Simulation summary

At the r2SCAN level, Ir2CoAl (space group P4/mmm) shows a net magnetization of 0.77 μB/atom.
According to r2SCAN, La2Co3Ni7 (space group Pmma) has a highest magnetic moment on any atom of 1.89 μB, a μ_0M of 0.50 T, an absolute spin polarisation at the Fermi level of 51 % and an energy of the lowest non-ferromagnetic order relative to the ferromagnetic state of 6 meV per magnetic atom.
According to PBEsol+DMFT at 600 K with a fixed double counting, La2BiCoTiN3 (space group P4/nmm) (double counting: fixed, bands: pbesol, kelvin: 600) has a minimum of the magnetic-ion character at the VBM and at the CBM (DMFT, 0 if gapless or if the gap is set by a wide band) of 0.00 %.
According to r²SCANh, BaCu2S2 (space group I41/amd) has a net magnetization of 0.00 μB/atom.
At the a learned potential, on a structure that the potential relaxed and DFT didn't level, FeSbTe (space group P21/c) shows a volume after relaxation with a machine-learning interatomic potential instead of DFT of 20.23 Å³ per atom, a MLFF formation energy E_form of the MLFF-optimised structure without DFT re-optimisation of -0.164 eV per atom and a MLIP energy above competing phases (MLIP-relaxed structure, no DFT relaxation) of -19 meV/atom.
According to r2SCAN, Ba2NiThO6 (space group Fm-3m) has a ΔE_f of -2.73 eV per atom.
According to r²SCAN+U, Zn2MnO3 (space group Cm) has a volume of 12.3 Å³ per atom.
At the r²SCAN+U+rVV10 level, Na2VO(SO4)2 (space group Cc) shows a bulk modulus of 27 GPa.
At the r2SCAN level, Al5N4 (space group Cmc21) shows a volume of 11.3 Å³ per atom.
At the r²SCAN+rVV10 level, RhSbTeO6 (space group P-1) shows a D_calc of 6.89 g/cm^3, an energy relative to competing phases of 33 meV/atom and a cohesive energy of 4.39 eV per atom.
According to r2SCAN, CuH (space group P63mc) has a shear modulus of 37 GPa and a Young's modulus E of 100 GPa.
According to r2SCAN, BeGeN2 (space group Pna21) has a shear modulus of 157 GPa and a Young's modulus E of 377 GPa.
According to r2SCAN, the (10-17) face of Nb3W3Mn7 (space group R3m) has a γ_surf of 2.83 J/m².
According to r2SCAN, Pt3AlO2 (space group R-3m) has a D_calc of 14.82 g/cm^3, a cohesive energy of 5.80 eV per atom and a Fermi-level density of states of 0.651 per eV per atom.
According to r²SCAN+U, Li5Mn7O16 (space group P2/m) (remark: the magnetic order is undecided) has a highest magnetic moment on any atom of 3.33 μB, a μ_0M of 0.60 T and an energy of the lowest non-ferromagnetic order relative to the ferromagnetic state of -7 meV per magnetic atom.
At the DD-r²SCANH with spin-orbit coupling level, fergusonite LuNbO4 (space group C2/c) shows a DD-r2SCANH minimum direct gap minus fundamental gap of 0.10 eV.
According to HSE06, copper aluminum telluride (space group I-42d) has a computed smallest direct band-gap energy E_g,dir of 2.27 eV. As measured, it has a band gap of 2.06 eV (chalcopyrite, 300 K).
According to r2SCAN, TiIrSi (space group Pnma) has a D_calc of 10.27 g/cm^3, an energy relative to competing phases of -135 meV/atom, a cohesive energy of 6.55 eV per atom and a Fermi-level density of states of 0.75 per eV per atom.
At the r2SCAN level, Na4LiH5 (space group Immm) shows a net magnetization of 0.00 μB/atom.
At the r2SCAN level, MgZnBe4N4 (space group P-3m1) shows a net magnetization of 0.00 μB/atom.
At the r2SCAN level, Sr2RuIO6 (space group P-1) shows a D_calc of 5.42 g/cm^3, an energy relative to competing phases of 53 meV/atom, a cohesive energy of 4.65 eV per atom and a Fermi-level density of states of 0.13 per eV per atom.
According to r2SCAN, Cu2ZnO4 (space group Fd-3m) has a bulk modulus of 185 GPa.
At the r2SCAN level, Sc3Ru4Zn5 (space group P-3m1) (remark: the magnetic order is undecided) shows a net magnetization of 0.04 μB/atom.
At the r²SCAN+rVV10 level, Al5Sb4P (space group Pna21) shows a ΔE_f of -0.31 eV per atom.